Computed values

transition-state theory on optB88-vdW//r2SCAN+rVV10 predicts that the reaction [C5H7O2]* + Mo(NtBu)2(NMe2)2 → NMe2* + [C5H7O2]Mo(NtBu)2(NMe2)* (Mo(NtBu)2(NMe2)2 = bis(tert-butylimido)bis(dimethylamido)molybdenum) at a full inhibitor layer of acetylacetone (enol) (bound by Hacac → C5H7O2* + ½ H2; 3.4 per nm²) on bare TiN(100) (1.78 nm² cell, gas at 10 Pa) (remark: not checked against measurements; from a constrained structure, not a true saddle; its electronic state is in doubt; the final products' energy is unknown; with estimated vibrations) has a log10 of the net rate per site in s⁻¹ at 150 °C, for this reaction in the absence of competing ones of -58.2, a log10 of the net rate per site in s⁻¹ at 250 °C, for this reaction in the absence of competing ones of -48.4 and a log10 of the net rate per site in s⁻¹ at 350 °C, for this reaction in the absence of competing ones of -41.8.

detailed balance with unit sticking on r2SCAN+rVV10//rev-vdW-DF2 gives CH₃OH_ads on rhodium (111) (remark: the same calculation in rev-vdW-DF2 missed its lab check on binding energies; the slab's lower magnetic state isn't used) a log10(kd/s⁻¹) for desorption at 200 °C of 7.9, a log10(kd/s⁻¹) for desorption at 300 °C of 9.2 and a log10(kd/s⁻¹) for desorption at 400 °C of 10.1.

harmonic transition-state theory on optB88-vdW//rev-vdW-DF2 gives the reaction CO* → C* + O* on Si-terminated MnP-type RhSi(011) (axes b < a < c) (remark: the same calculation in rev-vdW-DF2 missed its lab check on barriers; a much lower path may exist) a log10 of the forward rate constant in s⁻¹ at 200 °C of -13.0, a log10 of the forward rate constant in s⁻¹ at 300 °C of -8.6, a log10 of the forward rate constant in s⁻¹ at 400 °C of -5.5, a log₁₀(k_−1/s⁻¹), reverse step, per site with θ = 1 for each reacting adsorbate, T = 300 °C of 4.8 and a log10 of the reactive sticking coefficient at 300 °C of -14.3.

r2SCAN with HSE06 band edges predicts that a Zn substitutional on C in 3C-SiC has a zero-phonon transition energy for electron capture by the q = +2 defect of 1.22 eV, a Franck–Condon shift for electron capture at charge +2 of 0.38 eV, a mean phonon energy Eph for capture of an electron by the +2 charge state of 71 meV, a lower bound on the electron–phonon coupling strength (Huang–Rhys S) for electron capture at defect charge +2 of 5.4, a classical activation energy for non-radiative electron capture by a centre of charge +2 of 0.45 eV and a luminescence band width at room temperature for capture of an electron by the defect with charge +2 of 0.42 eV.

ωB97M-V//ωB97X-D3(BJ) gives gaseous ReO2Cl3 (name: trichlorodioxorhenium) a cation relaxation energy (E_relaxed − E_neutral geometry) of -0.64 eV and an anion relaxation energy (E_relaxed − E_neutral geometry) of -0.42 eV.

DFT (PBEsol) gives Zn impurity at the Σ7 (321)[-111] symmetric tilt grain boundary of face-centered cubic Cu (one solute per 0.96 nm² of boundary area) (remark: only its sign in r2SCAN was checked against measurements) a Δ(2γ_int) per solute atom in the Rice-Wang model, solute in the as-cleaved position (negative = embrittling) of -0.10 eV.

r2SCAN+rVV10//rev-vdW-DF2 gives the elementary step NH* → H* + N* on the Ru/Si-terminated (110) surface of RuSi in the CsCl structure (remark: the same calculation in rev-vdW-DF2 missed its lab check) an ETS − EIS, with the adsorbed reactant as initial state of 1.50 eV.

r2SCAN ΔSCF gives a Zr substitutional on Ga in indium gallium zinc oxide InGaZnO₄ in P2/m (Ga and Zn ordered in rows, charge +1, atom: O with 1 Ga at 1.90 Å, 1 Zr at 2.00 Å and 2 Zn at 2.00 to 2.44 Å, 2.0 Å from the defect) (remark: such values missed their lab check) an O 1s BE shift referenced to the same crystallographic site in the pristine host of 0.47 eV, a ΔEB(O 1s) relative to the perfect-crystal O site average of 0.74 eV, an initial-state contribution to the O 1s core-level shift relative to the same site in the perfect crystal of 0.52 eV and a final-state term of the O 1s CLS (referenced to the equivalent site in the defect-free bulk) of -0.05 eV.

B3LYP-D4/C-PCM with 12 explicit outer waters predicts that [GaCl₃(OH)]⁻(aq) (tetrahedral coordination, spin singlet) has a mean Ga–Cl bond distance of 2.229 Å, a mean Ga–OH bond distance of 1.835 Å, a count of donated hydrogen bonds to outer-sphere water of 1 and a number of hydrogen bonds accepted from outer-sphere water molecules of 5.

PBE0-D3(BJ) on r2SCAN+rVV10 geometries predicts that the reaction Se-Se + HF → Se-F + H-Se of one molecule with one Se-Se bond in a-GeSe₂ (at one 2.41 Å bond picked for a low transition state and for a low product, with the attacked Se bonded to 1 Ge and 1 Se, and the leaving Se to 1 Ge and 1 Se at an angle of 86° to the bond) (remark: a learned potential made the glass) has a calculated gamma-point energy gap of the simulation cell before exposure to the molecule of 2.59 eV, a calculated HOMO–LUMO gap of the reactant-complex cell at Γ of 2.57 eV, a calculated zone-centre energy gap of the cell at the reaction's saddle point of 2.54 eV and a calculated supercell band gap at Γ in the product state of 2.58 eV.

HSE06 at r2SCAN's lattice gives a C substitutional on Si next to a Mg substitutional on Si in α-quartz SiO₂ (charge -2, C1 symmetry, local vibrational mode: the 2nd highest of 4, mostly of atoms other than the defect's C, in a phonon gap) (remark: its lab check passed, but had no case like this) a harmonic vibrational wavenumber of 994 cm⁻¹.

DD-r2SCAN gives H in an interstitial position in Ge (lowest formation energy configuration for each q) a relaxation volume in charge state -1 with the Fermi level at the valence band maximum of 4.5 Å^3, a relaxation volume at charge -1, Fermi level at the bottom of the conduction band of -3.2 Å^3, a dΔE_f/dε for (001) in-plane biaxial strain (positive in tension), q = -1, εF = 0 at the VBM of -27 meV/%, a dE_f/dε for uniaxial stress ∥ [110] (ε > 0 in tension, q = -1, EF = E_VBM, min. over orientations) of -14 meV/% and a max. dE_f/dε over orientations (uniaxial stress ∥ [110], tensile ε > 0, q = -1, EF = E_VBM) of -13 meV/%.